Calculated properties

| compound | space group | system | functional | calculated band-gap energy [eV] | measured |
|---|---|---|---|---|---|
| Sc3Ag3VTe8 | R-3m | - | HSE06 hybrid DFT | 0.00 | - |
| In8Al2P8BiSb | Pm | ε_biax = +2% in the (010) plane | GGA-PBEsol | 0.00 | - |
| CO2 (carbon dioxide) | P4_2/mnm | starting from the P42/mnm structure | r2SCAN+rVV10 | 7.19 | - |
| Bi2O3 | P31c | - | r2SCAN meta-GGA | 2.05 | Bi2O3 (phase not stated): band gap = 2.8 eV (n-type electrode) |